Formula & Symmetry & System & Method & Remark & Mean Fermi velocity [×10⁵ m/s] \\
\hline
intermetallic KHg$_{2}$ & Imma, #74 & r2SCAN-optimized geometry with lattice parameters a < b < c & r²SCAN & - & 6.71 \\
lutetium ruthenium germanide LuRuGe & Pnma, #62 & after r2SCAN structural relaxation, unit cell with b < a < c & GGA-PBEsol & - & 3.08 \\
TaSe3 & P21/m & r2SCAN structure, axes b < a < c & GGA-PBEsol & without dispersion, so weakly bound layers or chains may lie too far apart & 3.01 \\
Pd5CdP & P4/mmm & r2SCAN structure & GGA-PBEsol & - & 6.15 \\
lanthanum lead arsenide La$_{5}$Pb$_{3}$As & P6$_{3}$/mcm, #193 & r2SCAN-relaxed structure & LAK & its Fermi surface is small, so slight doping could change this greatly & 1.98 \\
intermetallic CaIrSn$_{2}$ & Cmcm, #63 & at the r2SCAN equilibrium geometry, lattice constants ordered a < c < b & GGA-PBEsol & - & 6.25 \\
Pd5InSe & P4/mmm & r2SCAN structure & LAK & - & 4.41 \\
intermetallic Mg$_{3}$Pd & P6$_{3}$/mmc, #194 & r2SCAN-relaxed structure & r2SCAN + SOC & - & 9.08 \\